Computed values

SrSn₃Se₄ (No. 221); DFT-PBEsol (remark: doubtful); energy of mixing ΔE_mix (reference states: SnSe and SrSe, both in space group Fm3̄m) 17.22 meV per atom